formula & space group & system & theory & remark & harmonic mean of the directional hole effective masses [m0] \\
\hline
C7H4Cl2O & P2_1 & -3% (001) biaxial strain & r²SCAN+D3(BJ) & doubtful & 2.284 \\
Pb4Zr3O10 & I4/mmm & - & LDA & - & 0.609 \\